Relaxed structures from a DFT study of these cases, among others:
- the reaction 1/2 Cl2(g) → Cl(surface) on initially bare diamond(100), with symmetric dimers (2×1), after adsorbing 2.0 Cl per nm²
- the reaction Cl(g) → Cl(surface) on initially bare diamond(100), with symmetric dimers (2×1), after adsorbing 2.0 Cl per nm²
- the reaction HCl(g) → Cl(surface) + 1/2 H2(g) on initially bare diamond(100), with symmetric dimers (2×1), after adsorbing 2.0 Cl per nm²
- the removal of one surface atom as CCl(g) on initially bare diamond(100), with symmetric dimers (2×1), after adsorbing 2.0 Cl per nm²
- the removal of one surface atom as CCl2(g) on initially bare diamond(100), with symmetric dimers (2×1), after adsorbing 2.0 Cl per nm²
- the removal of one surface atom as C(g) on bare diamond(100), with symmetric dimers (2×1)
- the reaction 1/2 Cl2(g) → Cl(surface) on initially bare diamond(100), with symmetric dimers (2×1), after adsorbing 4.0 Cl per nm²
- the reaction Cl(g) → Cl(surface) on initially bare diamond(100), with symmetric dimers (2×1), after adsorbing 4.0 Cl per nm²

They can include metastable forms and reference structures, such as a clean host or a free molecule. Learned potentials proposed many of the starting structures, and made any amorphous part.

The surface at one coverage (C128Cl16H16), relaxed in r2SCAN+rVV10 with the first 64 atoms held:
160
Lattice="10.0616 0 0 0 10.0616 0 0 0 27" pbc="T T F"
H 0.001 0.067 2
H 2.516 0.067 2
H 5.032 0.066 2
H 7.547 0.067 2
H 0.001 2.549 2.038
H 2.516 2.549 2.038
H 5.032 2.549 2.038
H 7.547 2.549 2.038
H 0 5.096 2.001
H 2.516 5.096 2.001
H 5.031 5.096 2.001
H 7.546 5.096 2.001
H 0 7.579 2.038
H 2.516 7.579 2.038
H 5.031 7.579 2.038
H 7.546 7.579 2.038
C 0.001 0.481 3.013
C 2.516 0.481 3.013
C 5.032 0.481 3.013
C 7.547 0.481 3.013
C 0.001 2.103 3.038
C 2.516 2.103 3.038
C 5.032 2.103 3.038
C 7.547 2.103 3.038
C 0.001 5.511 3.013
C 2.516 5.511 3.014
C 5.031 5.511 3.014
C 7.547 5.511 3.014
C 0 7.133 3.038
C 2.516 7.133 3.038
C 5.031 7.133 3.038
C 7.547 7.133 3.038
C 1.258 0.115 3.818
C 3.774 0.115 3.818
C 6.289 0.115 3.818
C 8.805 0.115 3.818
C 1.258 5.146 3.818
C 3.774 5.146 3.818
C 6.289 5.146 3.818
C 8.804 5.146 3.818
C 1.258 2.451 3.853
C 3.774 2.451 3.853
C 6.289 2.451 3.853
C 8.805 2.451 3.853
C 1.258 7.481 3.852
C 3.774 7.481 3.853
C 6.289 7.481 3.853
C 8.804 7.481 3.853
C 1.258 3.819 4.641
C 3.774 3.819 4.641
C 6.289 3.819 4.641
C 8.804 3.819 4.641
C 1.258 8.85 4.641
C 3.774 8.85 4.641
C 6.289 8.85 4.641
C 8.804 8.85 4.641
C 1.258 1.255 4.829
C 3.774 1.255 4.829
C 6.289 1.255 4.829
C 8.805 1.255 4.829
C 1.258 6.286 4.829
C 3.774 6.286 4.83
C 6.289 6.286 4.83
C 8.804 6.286 4.83
C 0.005 3.819 5.486
C 2.513 3.806 5.516
C 5.034 3.806 5.516
C 7.542 3.819 5.486
C 2.521 8.841 5.498
C 5.026 8.841 5.498
C 7.553 8.845 5.499
C 10.056 8.845 5.499
C 0.004 1.265 5.733
C 2.514 1.26 5.75
C 5.033 1.26 5.75
C 7.544 1.265 5.733
C 2.516 6.291 5.739
C 5.031 6.291 5.739
C 7.55 6.295 5.74
C 10.059 6.295 5.74
C 2.508 2.61 6.528
C 5.04 2.61 6.528
C 7.552 2.625 6.464
C 10.056 2.625 6.464
C 0.001 4.96 6.535
C 2.514 4.958 6.544
C 5.034 4.958 6.545
C 7.546 4.96 6.535
C 0 7.646 6.5
C 2.512 7.639 6.5
C 5.035 7.639 6.5
C 7.547 7.645 6.5
C 2.517 9.982 6.543
C 5.03 9.982 6.543
C 7.549 9.992 6.543
C 10.06 9.992 6.543
C 8.805 2.997 7.182
C 1.257 8.026 7.224
C 6.291 8.026 7.224
C 1.217 2.978 7.299
C 3.774 2.981 7.319
C 6.33 2.978 7.299
C 8.804 4.554 7.343
C 3.774 8.001 7.282
C 8.805 8.005 7.292
C 1.258 9.578 7.348
C 6.289 9.578 7.348
C 1.254 4.611 7.36
C 3.774 4.61 7.367
C 6.293 4.611 7.36
C 3.774 9.62 7.354
C 8.805 9.644 7.359
C 8.804 4.837 8.808
C 1.255 4.998 8.798
C 3.774 4.976 8.815
C 6.292 4.998 8.798
C 1.261 9.793 8.827
C 6.286 9.793 8.827
C 3.774 9.914 8.818
C 8.804 9.965 8.815
Cl 0.893 2.336 8.907
Cl 6.655 2.336 8.907
Cl 3.774 7.427 8.936
Cl 8.805 7.398 8.92
Cl 3.774 2.424 8.992
C 2.487 5.044 9.49
C 5.06 5.044 9.49
C 7.552 4.968 9.478
C 10.057 4.968 9.478
C 2.517 9.9 9.508
C 5.031 9.9 9.508
C 7.566 9.894 9.511
C 10.043 9.894 9.511
C 2.464 5.105 10.915
C 5.083 5.105 10.915
C 7.562 5.207 10.887
C 10.047 5.207 10.887
C 7.582 9.934 10.915
C 10.027 9.934 10.915
C 2.542 10.048 10.909
C 5.005 10.048 10.909
C 8.804 5.495 11.503
C 3.774 0.091 11.578
C 1.241 5.137 11.574
C 6.306 5.138 11.574
C 8.805 9.942 11.599
C 3.774 5.029 11.682
C 1.252 10.042 11.677
C 6.296 10.042 11.677
Cl 1.132 1.604 12.509
Cl 6.415 1.604 12.509
Cl 3.774 3.421 12.506
Cl 3.774 6.42 12.837
Cl 1.351 8.602 12.768
Cl 6.196 8.602 12.768
Cl 8.805 6.525 12.877
Cl 3.774 0.302 13.285
Cl 1.167 4.865 13.272
Cl 6.38 4.865 13.272
Cl 8.805 9.993 13.316

The surface at one coverage (C128Cl16H16), relaxed in r2SCAN+rVV10 with the first 64 atoms held:
160
Lattice="10.0616 0 0 0 10.0616 0 0 0 27" pbc="T T F"
H 0.001 0.067 2
H 2.516 0.067 2
H 5.032 0.066 2
H 7.547 0.067 2
H 0.001 2.549 2.038
H 2.516 2.549 2.038
H 5.032 2.549 2.038
H 7.547 2.549 2.038
H 0 5.096 2.001
H 2.516 5.096 2.001
H 5.031 5.096 2.001
H 7.546 5.096 2.001
H 0 7.579 2.038
H 2.516 7.579 2.038
H 5.031 7.579 2.038
H 7.546 7.579 2.038
C 0.001 0.481 3.013
C 2.516 0.481 3.013
C 5.032 0.481 3.013
C 7.547 0.481 3.013
C 0.001 2.103 3.038
C 2.516 2.103 3.038
C 5.032 2.103 3.038
C 7.547 2.103 3.038
C 0.001 5.511 3.013
C 2.516 5.511 3.014
C 5.031 5.511 3.014
C 7.547 5.511 3.014
C 0 7.133 3.038
C 2.516 7.133 3.038
C 5.031 7.133 3.038
C 7.547 7.133 3.038
C 1.258 0.115 3.818
C 3.774 0.115 3.818
C 6.289 0.115 3.818
C 8.805 0.115 3.818
C 1.258 5.146 3.818
C 3.774 5.146 3.818
C 6.289 5.146 3.818
C 8.804 5.146 3.818
C 1.258 2.451 3.853
C 3.774 2.451 3.853
C 6.289 2.451 3.853
C 8.805 2.451 3.853
C 1.258 7.481 3.852
C 3.774 7.481 3.853
C 6.289 7.481 3.853
C 8.804 7.481 3.853
C 1.258 3.819 4.641
C 3.774 3.819 4.641
C 6.289 3.819 4.641
C 8.804 3.819 4.641
C 1.258 8.85 4.641
C 3.774 8.85 4.641
C 6.289 8.85 4.641
C 8.804 8.85 4.641
C 1.258 1.255 4.829
C 3.774 1.255 4.829
C 6.289 1.255 4.829
C 8.805 1.255 4.829
C 1.258 6.286 4.829
C 3.774 6.286 4.83
C 6.289 6.286 4.83
C 8.804 6.286 4.83
C 0.008 3.803 5.497
C 2.509 3.803 5.497
C 5.039 3.803 5.497
C 7.539 3.803 5.497
C 2.523 8.834 5.497
C 5.024 8.834 5.497
C 7.554 8.834 5.497
C 10.055 8.834 5.497
C 0.015 1.268 5.743
C 2.501 1.268 5.743
C 5.046 1.268 5.743
C 7.532 1.268 5.743
C 2.53 6.299 5.743
C 5.017 6.299 5.744
C 7.561 6.299 5.744
C 10.047 6.299 5.743
C 0.013 2.625 6.514
C 2.503 2.625 6.514
C 5.044 2.625 6.514
C 7.534 2.625 6.514
C 2.524 4.961 6.531
C 5.024 4.961 6.531
C 7.554 4.961 6.531
C 10.055 4.961 6.531
C 2.529 7.656 6.514
C 5.019 7.656 6.514
C 7.559 7.656 6.514
C 10.05 7.656 6.514
C 0.008 9.992 6.53
C 2.508 9.992 6.53
C 5.039 9.992 6.53
C 7.539 9.992 6.53
C 1.258 3.008 7.347
C 3.774 2.992 7.257
C 6.289 3.008 7.347
C 8.805 2.992 7.257
C 3.774 4.516 7.326
C 8.804 4.516 7.326
C 1.258 4.665 7.28
C 6.289 4.665 7.28
C 1.258 8.023 7.256
C 3.774 8.039 7.347
C 6.289 8.023 7.256
C 8.805 8.039 7.347
C 1.258 9.547 7.325
C 6.289 9.547 7.325
C 3.774 9.696 7.28
C 8.805 9.696 7.28
C 3.774 3.243 8.703
C 8.805 3.243 8.703
C 1.258 8.274 8.703
C 6.289 8.274 8.703
Cl 3.773 0.489 8.825
Cl 8.804 0.489 8.825
C 1.258 2.819 8.81
C 6.289 2.819 8.81
Cl 1.258 5.52 8.825
Cl 6.289 5.52 8.826
C 3.774 7.85 8.809
C 8.805 7.85 8.809
C 0.025 3.05 9.461
C 2.492 3.05 9.461
C 5.055 3.05 9.461
C 7.523 3.05 9.461
C 2.54 8.081 9.461
C 5.008 8.081 9.461
C 7.571 8.081 9.461
C 10.038 8.081 9.461
C 0.032 3.255 10.843
C 2.485 3.256 10.843
C 5.063 3.255 10.843
C 7.515 3.256 10.843
C 2.547 8.286 10.843
C 5 8.287 10.843
C 7.578 8.286 10.843
C 10.031 8.286 10.843
C 1.258 3.362 11.518
C 6.289 3.362 11.518
C 3.774 8.393 11.518
C 8.805 8.393 11.518
C 3.774 3.451 11.586
C 8.805 3.451 11.586
C 1.258 8.482 11.586
C 6.289 8.482 11.586
Cl 1.259 0.151 12.12
Cl 6.289 0.152 12.12
Cl 3.774 5.182 12.12
Cl 8.805 5.182 12.12
Cl 3.774 2.207 12.905
Cl 8.805 2.207 12.905
Cl 1.258 7.237 12.905
Cl 6.289 7.237 12.905
Cl 1.258 3.769 13.187
Cl 6.289 3.769 13.187
Cl 3.774 8.8 13.187
Cl 8.805 8.8 13.187

The surface at one coverage (C128Cl20H16), relaxed in r2SCAN+rVV10 with the first 64 atoms held:
164
Lattice="10.0616 0 0 0 10.0616 0 0 0 27" pbc="T T F"
H 0.001 0.067 2
H 2.516 0.067 2
H 5.032 0.066 2
H 7.547 0.067 2
H 0.001 2.549 2.038
H 2.516 2.549 2.038
H 5.032 2.549 2.038
H 7.547 2.549 2.038
H 0 5.096 2.001
H 2.516 5.096 2.001
H 5.031 5.096 2.001
H 7.546 5.096 2.001
H 0 7.579 2.038
H 2.516 7.579 2.038
H 5.031 7.579 2.038
H 7.546 7.579 2.038
C 0.001 0.481 3.013
C 2.516 0.481 3.013
C 5.032 0.481 3.013
C 7.547 0.481 3.013
C 0.001 2.103 3.038
C 2.516 2.103 3.038
C 5.032 2.103 3.038
C 7.547 2.103 3.038
C 0.001 5.511 3.013
C 2.516 5.511 3.014
C 5.031 5.511 3.014
C 7.547 5.511 3.014
C 0 7.133 3.038
C 2.516 7.133 3.038
C 5.031 7.133 3.038
C 7.547 7.133 3.038
C 1.258 0.115 3.818
C 3.774 0.115 3.818
C 6.289 0.115 3.818
C 8.805 0.115 3.818
C 1.258 5.146 3.818
C 3.774 5.146 3.818
C 6.289 5.146 3.818
C 8.804 5.146 3.818
C 1.258 2.451 3.853
C 3.774 2.451 3.853
C 6.289 2.451 3.853
C 8.805 2.451 3.853
C 1.258 7.481 3.852
C 3.774 7.481 3.853
C 6.289 7.481 3.853
C 8.804 7.481 3.853
C 1.258 3.819 4.641
C 3.774 3.819 4.641
C 6.289 3.819 4.641
C 8.804 3.819 4.641
C 1.258 8.85 4.641
C 3.774 8.85 4.641
C 6.289 8.85 4.641
C 8.804 8.85 4.641
C 1.258 1.255 4.829
C 3.774 1.255 4.829
C 6.289 1.255 4.829
C 8.805 1.255 4.829
C 1.258 6.286 4.829
C 3.774 6.286 4.83
C 6.289 6.286 4.83
C 8.804 6.286 4.83
C 0.003 3.823 5.487
C 2.514 3.811 5.514
C 5.031 3.807 5.513
C 7.544 3.818 5.489
C 2.519 8.849 5.488
C 5.032 8.838 5.513
C 7.549 8.842 5.513
C 10.06 8.854 5.486
C 0.005 1.265 5.733
C 2.513 1.26 5.748
C 5.032 1.257 5.747
C 7.545 1.26 5.734
C 2.518 6.291 5.734
C 5.031 6.287 5.747
C 7.549 6.291 5.748
C 10.058 6.296 5.734
C 10.057 2.628 6.443
C 0.006 7.659 6.443
C 2.508 2.615 6.499
C 5.035 2.607 6.5
C 7.553 2.619 6.451
C 5.028 7.638 6.5
C 7.555 7.646 6.499
C 2.51 7.65 6.451
C 5.03 4.95 6.569
C 0.001 4.962 6.559
C 2.515 4.959 6.568
C 7.545 4.951 6.561
C 0 9.992 6.558
C 2.517 9.982 6.561
C 5.033 9.981 6.569
C 7.548 9.99 6.568
C 8.806 2.981 7.177
C 1.257 8.012 7.176
C 1.224 2.969 7.264
C 3.771 2.961 7.292
C 6.318 2.961 7.265
C 3.745 7.992 7.265
C 6.292 7.992 7.292
C 8.839 8 7.264
C 8.805 4.525 7.37
C 1.255 4.598 7.386
C 3.771 4.579 7.397
C 6.288 4.572 7.382
C 1.258 9.556 7.369
C 3.775 9.603 7.381
C 6.291 9.61 7.396
C 8.808 9.629 7.385
Cl 0.905 2.249 8.798
Cl 6.602 2.269 8.833
Cl 3.461 7.3 8.832
Cl 9.157 7.28 8.797
Cl 3.752 2.297 8.905
C 8.802 4.713 8.863
C 3.765 4.833 8.893
C 6.28 4.826 8.866
C 1.264 4.897 8.869
Cl 6.311 7.328 8.905
C 1.26 9.744 8.862
C 3.782 9.857 8.866
C 6.297 9.864 8.893
C 8.799 9.928 8.869
C 7.553 4.802 9.544
C 2.51 9.833 9.544
C 5.043 4.834 9.575
C 10.039 4.832 9.554
C 2.497 4.864 9.552
C 0.023 9.862 9.553
C 5.019 9.865 9.574
C 7.565 9.895 9.552
Cl 8.943 2.161 10.914
Cl 1.119 7.192 10.914
C 7.558 4.922 10.961
C 5.096 5.013 10.993
C 10.002 4.959 10.973
C 0.061 9.99 10.973
C 2.504 9.953 10.961
C 4.966 10.044 10.993
C 2.475 4.81 11.069
C 7.588 9.841 11.068
Cl 2.144 3.076 11.522
Cl 7.919 8.107 11.521
C 3.737 0.14 11.624
C 8.86 0.499 11.592
C 6.326 5.17 11.625
C 1.203 5.53 11.593
C 8.8 4.829 11.655
C 1.262 9.86 11.654
C 6.237 0.209 11.782
C 3.826 5.239 11.783
Cl 6.222 1.999 12.08
Cl 3.841 7.03 12.08
Cl 3.625 0.853 13.185
Cl 6.437 5.883 13.186
Cl 8.86 0.709 13.342
Cl 8.798 4.207 13.262
Cl 1.202 5.741 13.342
Cl 1.265 9.238 13.262
Cl 3.94 4.382 13.36
Cl 6.122 9.413 13.359
